Q: What does optB88-vdW//rev-vdW-DF2 give for the reaction Hf(N(CH3)2)3(Cp)* → Hf(N(CH3)2)3* + (Cp)* on Si-terminated HfSi(210) (axes b < c < a) (remark: the same calculation in rev-vdW-DF2 missed its lab check; DFT didn't follow the whole path)?
A: The activation barrier from the adsorbed reactant is 0.46 eV and the energy of the transition state relative to the gas-phase reactant is -1.30 eV.

Q: What does optB88-vdW//rev-vdW-DF2 give for the reaction Zr(CH3CH(CH2)CH3)Cl3* → Zr(CH3C(CH2)CH3)Cl3* + H* on Al-terminated D023-ZrAl3(110) (remark: the same calculation in rev-vdW-DF2 missed its lab check; the barrier may be too low, as DFT didn't follow the whole path)?
A: The activation barrier from the adsorbed reactant is 0.48 eV.

Q: What does rev-vdW-DF2 give for the reaction cyclo[C(CH3)(SiH)CHCHCHCH]* → cyclo[C(CH3)(Si)CHCHCHCH]* + H* on Si-terminated ZrSi2(021) (axes c < a < b) (remark: this method missed its lab check)?
A: The activation barrier from the adsorbed reactant is 0.35 eV.

Task: estimate the r²SCAN+rVV10//rev-vdW-DF2 result for the reaction Ni(CH3NC(CH3)NCH2)* → Ni* + CH3NC(CH3)NCH2* on Al-terminated NiAl(100) (remark: the same calculation in rev-vdW-DF2 missed its lab check; the saddle has no imaginary mode on a rigid slab; an earlier saddle may be higher).
Answer: activation barrier from the adsorbed reactant 0.96 eV